DFT results

- 4H-SiC, Cu_C defect, 4H polytype, quasi-cubic (k) C site, neutral, 3 unpaired electrons: HSE06 (remark: its small supercell probably lowers the symmetry; from a small supercell, whose images affect the defect strongly) minimum principal value of the onsite force-constant tensor Φii of the copper atom 18.0 eV/Å², intermediate principal value of the onsite force-constant tensor Φii of the copper atom 18.0 eV/Å², maximum principal value of the onsite force-constant tensor Φii of the copper atom 18.5 eV/Å²
- hexagonal GaN, Cu_Ga defect, charge -1, 1 unpaired electron: PBEsol (remark: sensitive to a small gap between the defect's levels) minimum principal value of the onsite force-constant tensor Φii of the copper atom 4.6 eV/Å², intermediate principal value of the onsite force-constant tensor Φii of the copper atom 8.3 eV/Å², maximum principal value of the onsite force-constant tensor Φii of the copper atom 10.5 eV/Å²
- ZB InP, Cu_In defect, charge -2: PBEsol diagonal element of the isotropic on-site force-constant matrix of Cu 5.7 eV/Å²
- zinc-blende GaP (F-43m, cubic), Cu_i defect, charge +1: PBEsol diagonal element of the isotropic on-site force-constant matrix of Cu 2.6 eV/Å²